DFT results

Task: estimate the DFT (LDA) result for B7N6Sb (space group R3m).
Answer: N(E) within ~0.4 eV of EF 0.064 states/eV per atom

Task: estimate the DFT-HSE06 result for Ni2PtAg3Bi6 (space group R-3) (+0.5% biaxial strain in the (0001) plane).
Answer: N(E) within ~0.4 eV of EF 0.310 states/eV per atom, strain-induced change in total energy 0.480 meV per atom and average of the two in-plane principal stresses (tension taken as positive) 0.566 GPa

Task: estimate the SOGGA result for CoTe (space group P63/mmc).
Answer: N(E) within ~0.4 eV of EF 0.819 states/eV per atom

Q: What does r2SCAN+rVV10 give for 1T-MnSe2 (space group P-3m1)?
A: The N(E) within ~0.4 eV of EF is 0.283 states/eV per atom, the spin polarization near the Fermi level is 75.44 % and the maximum local spin moment is 3.425 Bohr magnetons.
Experiment gives MnSe2 (cubic, Pa-3) an ordered moment of 5 μB (for Mn, 4.2 K).

Task: estimate the AM05 result for LaNiPdAs2 (space group F222).
Answer: N(E) within ~0.4 eV of EF 0.475 states/eV per atom

Q: What does DFT-HSE06 give for MgHfP2 (space group R-3m)?
A: The N(E) within ~0.4 eV of EF is 0.095 states/eV per atom.

Q: What does DFT-HSE06 give for MgCd3Zr4Zn4 (space group I4mm)?
A: The N(E) within ~0.4 eV of EF is 0.438 states/eV per atom and the energy relative to the composition-weighted average of MgZrZn and CdZrZn in their P4/nmm forms is -13.77 meV per atom.

Task: estimate the r2SCAN+SOC result for Pd9AlIn2 (space group Immm).
Answer: N(E) within ~0.4 eV of EF 0.459 states/eV per atom

Q: What does DFT-r2SCAN give for Ta3W2Rh (space group P4/mmm)?
A: The N(E) within ~0.4 eV of EF is 0.621 states/eV per atom and the frequency of the highest optical mode at Γ in the computed cell is 206.6 cm-1.

Q: What does DFT-PBEsol give for Y2Fe2BC (space group Imma)?
A: The N(E) within ~0.4 eV of EF is 0.950 states/eV per atom, the polycrystalline shear modulus in the Voigt-Reuss-Hill approximation is 59.68 GPa, the VRH-averaged elastic modulus E is 145.1 GPa, the frequency of the highest optical mode at Γ in the computed cell is 604.4 cm-1, the energy relative to the composition-weighted average of YFeB and YFeC in their P4/nmm forms is -5.188 meV per atom and the isotropic Poisson ratio (VRH) is 0.215.

Q: What does HSE06+D3(BJ) give for HfSnTe4 (space group P-1)?
A: The N(E) within ~0.4 eV of EF is 0.321 states/eV per atom.

Q: What does DFT-PBEsol give for SrRu2Si2 (space group I4/mmm) (remark: doubtful: it relaxed to a cell whose proportions differ from the given one's by over 8%)?
A: The N(E) within ~0.4 eV of EF is 0.419 states/eV per atom and the frequency of the highest optical mode at Γ in the computed cell is 413.8 cm-1.